hybrid DFT (HSE06) gives the O–H complex (O$_{N}$–H$_{i}$) in cubic BN (charge +1, spin 1/2, about C3v symmetry, nucleus: B with 4 N at 1.55 to 1.59 Å, 2.68 Å from the atom with the most spin, mean of 6 alike) (remark: this charge is never the stable one) a ¹¹B quadrupolar coupling constant C$_Q$ of -0.28 MHz, an asymmetry parameter of the electric-field-gradient (EFG) tensor of 0.78, a Voronoi spin population of the atom of 0.003 electrons, a s-orbital spin population in the atom's PAW sphere of 0.001 electrons and a p-projected spin magnetization within the atom's PAW sphere of 0.001 electrons.